Crystal  Symmetry  Method  Computed band gap [eV]
tetragonal SnGa<sub>2</sub>ZnN<sub>4</sub>  I-42m  hybrid DFT (HSE06)  1.9